Compound	System	Functional	Remark	Result
amorphous SiO2 with 4.1 OH per nm²	band of the symmetric C-H stretch of CH2 bonded to C and N (2 modes per cell) at the reacting site after the step O-H* + SiMe3(NEt2) → O-SiMe2(NEt2)* + CH4, 1.5 nm² cell	rev-vdW-DF2	one small patch, and a learned potential made the glass; the product may have lower forms	mean internuclear distance r of the bonds taking part in the stretch 1.106 Å
otherwise hydrogen-terminated Si(110) surface	band of the symmetric Ge-H stretch of GeH3 bonded to Ge (one mode per cell) at the reacting site after the step Ge2H6(g) → Ge2H5* + H* (at two bonded surface atoms (bare Si and bare Si)), supercell cross-section 1.3 nm²	r2SCAN+rVV10	the product may have lower forms	mean internuclear distance r of the bonds taking part in the stretch 1.529 Å; interatomic force constant along the bond axis, from the Cartesian Hessian 15.8 eV/Å²